At the rVV10 level, C4H12F4O2Se2Sn2 (P-1) (pressurized to 4 GPa) (remark: without LO-TO splitting) shows an ω_max(Γ) of 3128 1/cm.
At the PBEsol level, Ta3PdAu2 (P4/mmm) (remark: without LO-TO splitting) shows an ω_max(Γ) of 180 1/cm.
At the MACE-MPA-0 (machine-learned potential) level, Pt3BiSb2 (Cmcm) (remark: without LO-TO splitting) shows an ω_max(Γ) of 166 1/cm.
At the MACE-MPA-0 (machine-learned potential) level, BaMgS2 (Pmmn) (remark: without LO-TO splitting) shows an ω_max(Γ) of 317 1/cm.
According to r²SCAN, BaCaTi2O6 (Pmm2) (on the lattice of BaSrTi2O6) (remark: without LO-TO splitting) has an ω_max(Γ) of 795 1/cm.
According to LDA, Sr2PdH4 (I4/mmm) (remark: without LO-TO splitting) has an ω_max(Γ) of 1788 1/cm.
At the PBEsol level, zavaritskite (bismuth oxyfluoride) (P4/nmm) (remark: without LO-TO splitting) shows an ω_max(Γ) of 464 1/cm.
At the PET-OMAD-S (machine-learned potential) level, Ca3LaTe4 (Cmmm) (remark: without LO-TO splitting) shows an ω_max(Γ) of 194 1/cm.
According to MACE-MPA-0 (machine-learned potential), MnNiPt6 (I4/mmm) (remark: without LO-TO splitting) has an ω_max(Γ) of 239 1/cm.
According to MACE-MPA-0 (machine-learned potential), TiRhCu2 (I4/mmm) (remark: without LO-TO splitting) has an ω_max(Γ) of 260 1/cm.
According to PBEsol, Ta2CrGe3C6 (P3m1) (remark: without LO-TO splitting) has an ω_max(Γ) of 688 1/cm.
At the PBEsol level, Ba5Mg (C2/m) (remark: without LO-TO splitting) shows an ω_max(Γ) of 158 1/cm.
According to PBEsol, InAlP2 (P-4m2) (+3% uniaxial strain along [001], other dimensions held) (remark: without LO-TO splitting) has an ω_max(Γ) of 393 1/cm.
At the rVV10 level, SiHBr3 (P63) (remark: without LO-TO splitting) shows an ω_max(Γ) of 2241 1/cm.
At the HISS level, CuAg (P2_1/m) (remark: without LO-TO splitting) shows an ω_max(Γ) of 186 1/cm.
At the PET-OMat-S (machine-learned potential) level, La2Pt4Al3Si (P-4m2) (remark: without LO-TO splitting) shows an ω_max(Γ) of 332 1/cm.
At the rVV10 level, C12Cl8N4S2 (C2/m) (remark: without LO-TO splitting) shows an ω_max(Γ) of 1466 1/cm.
According to PBEsol, CoPd2PtNi4 (P4/mmm) (remark: without LO-TO splitting) has an ω_max(Γ) of 263 1/cm.
At the PBEsol level, Mn2Ir2Co2GaSi (P-4m2) (remark: without LO-TO splitting) shows an ω_max(Γ) of 340 1/cm.
According to HSE03, MgZrPd2 (P4/mmm) (remark: without LO-TO splitting) has an ω_max(Γ) of 256 1/cm.
At the PBEsol level, Pb3Nb2SnO9 (P-3m1) (remark: without LO-TO splitting) shows an ω_max(Γ) of 726 1/cm.
At the rigid-ion Morse (force field) level, Ba2ZnO3 (P-3m1) (remark: doubtful: it relaxed to a cell whose proportions differ from the given one's by over 8%; without LO-TO splitting) shows an ω_max(Γ) of 521 1/cm.
At the MACE-MPA-0 (machine-learned potential) level, LiBiO3 (R3c) (remark: without LO-TO splitting) shows an ω_max(Γ) of 617 1/cm.
According to r²SCAN, Na2MgTiS4 (I-42m) (remark: without LO-TO splitting) has an ω_max(Γ) of 428 1/cm.
At the r²SCAN+D3(BJ) level, CH2ClI (Pna21) (at 2 GPa) (remark: without LO-TO splitting) shows an ω_max(Γ) of 3214 1/cm.
At the LDA level, cubic Laves phase Au2Pb (-0.5% biaxial strain parallel to (001)) (remark: without LO-TO splitting) shows an ω_max(Γ) of 221 1/cm.
At the MACE-MPA-0 (machine-learned potential) level, LaYIn2O6 (P4/mmm) (remark: without LO-TO splitting) shows an ω_max(Γ) of 736 1/cm.
At the PBEsol level, Sr2In6Ge (P-3m1) (remark: without LO-TO splitting) shows an ω_max(Γ) of 162 1/cm.
At the PET-OMat-S (machine-learned potential) level, Nb2RhCu3Al2 (P3m1) (remark: without LO-TO splitting) shows an ω_max(Γ) of 345 1/cm.
At the MACE-MPA-0 (machine-learned potential) level, Y4O3 (I4/mmm) (remark: without LO-TO splitting) shows an ω_max(Γ) of 318 1/cm.
According to PET-OMat-S (machine-learned potential), Mo2FePt9 (P4/mmm) (remark: without LO-TO splitting) has an ω_max(Γ) of 187 1/cm.
According to PET-OMat-S (machine-learned potential), MgMn3SSe3 (P3m1) (remark: without LO-TO splitting) has an ω_max(Γ) of 301 1/cm.